According to SOGGA, a cobalt atom occupying a copper lattice site (Co_Cu) in Sr2Cu2HfSe5 (C2/m) (doped with 16.7% cobalt) has a total spin moment per cell of 2 μ_B and a largest on-site spin moment of 1.767 μ_B.
At the PBEsol+D3 level, a selenium atom occupying a fluorine lattice site (Se_F) in RbH2OF (Pnma) (1-in-8 replacement) shows a total spin moment per cell of 1 μ_B and a largest on-site spin moment of 0.839 μ_B.
According to DFT-r2SCAN, a lanthanum atom occupying a europium lattice site (La_Eu) in CsEuF3 (Pm-3m) (1-in-8 replacement) has a total spin moment per cell of 49.45 μ_B and a largest on-site spin moment of 6.595 μ_B.
At the DFT-PBEsol level, Gd substituting for Ti in tetragonal SrTiO3 (I4/mcm) (1 in 8) shows a total spin moment per cell of 6.004 μ_B and a largest on-site spin moment of 6.491 μ_B.
At the DFT-HSE06 level, Zn substituting for In in wolframite InTaO4 (P2/c) (25% Zn) shows a total spin moment per cell of 1 μ_B and a largest on-site spin moment of 0.289 μ_B.
At the DFT-r2SCAN level, an antimony atom occupying a selenium lattice site (Sb_Se) (4-fold site) in Ag2SiSe3 (P21/c) (1-in-12 replacement) shows a total spin moment per cell of 1 μ_B and a largest on-site spin moment of 0.277 μ_B.
According to r2SCAN+rVV10, a manganese atom occupying a germanium lattice site (Mn_Ge) in GeAs2Te4 (R-3m) (1-in-4 replacement) has a total spin moment per cell of 5 μ_B and a largest on-site spin moment of 4.403 μ_B.
At the DFT (LDA) level, a titanium atom occupying an indium lattice site (Ti_In) in InVO4-V (1-in-4 replacement) shows a total spin moment per cell of 1 μ_B and a largest on-site spin moment of 0.757 μ_B.